Simulation summary

We ran PBEsol on Cu₂LuMg (No. 38) and found that its longitudinal speed of sound in a polycrystal is 3.894 km/s, its transverse speed of sound in a polycrystal is 1.995 km/s and its elastic Debye temperature is 254.3 K.
When Co₂RhSc₃ (No. 139) (ordering with I4/mmm symmetry, 67% of pairs unlike) is calculated with r2SCAN (remark: doubtful: it includes the strain energy of another functional's geometry), the formation energy is -0.56 eV/atom.
When AgBC₄N₄ (No. 215) (biaxial ε∥ = -1.6%, (001) plane) is calculated with PET-OMat-S (machine-learned potential), the volume is 19.1 Å³/atom.
We ran PET-OMAD-S (machine-learned potential) on In2CdTe2 (P21/m) and found that its shear modulus (Hill average) is 9.36 GPa, its Young's modulus (Hill average) is 25.28 GPa, its Poisson's ratio (Hill average) is 0.351, its longitudinal speed of sound in a polycrystal is 2.451 km/s, its transverse speed of sound in a polycrystal is 1.174 km/s and its elastic Debye temperature is 127.6 K.
We ran B3PW91 on Cu2CdSnTe4 (I-42m) (+2.4% biaxial strain in the (110) plane) and found that its calculated band gap is 0.69 eV.
When BaO₃Sr₃ (No. 44) (biaxial ε∥ = -0.5%, (001) plane) is calculated with MACE-MPA-0 (machine-learned potential), the energy relative to the unstrained cell is 0.153 meV/atom and the mean in-plane stress, positive in tension is -0.170 GPa.
When Hf₃Si₂ (No. 127) is calculated with PBEsol, the lowest optical phonon at the zone centre (negative if imaginary) is 98.11 cm⁻¹.
In the lab, NaWF6 (phase not stated) shows a formation enthalpy of -2211 kJ/mol (single crystal). We ran MS-PBEl on NaWF6 (Fm-3m) (remark: doubtful: it includes the strain energy of another functional's geometry) and found that its formation energy is -2.48 eV/atom.